Q: What does r2SCAN meta-GGA give for rock salt titanium(III) nitride (Fm-3m)?
A: The variation of reflectance R with polarisation at 633 nm is 0 points, the average interband ε2 from 800 to 2500 nm is 8.3, the volume-normalized absorption cross-section of a small spherical particle in water, averaged over λ = 700–1350 nm is 1.41 μm² per μm³ and the volume-normalized absorption cross-section of a small spherical particle in water, averaged over λ = 400–700 nm is 44.8 μm² per μm³.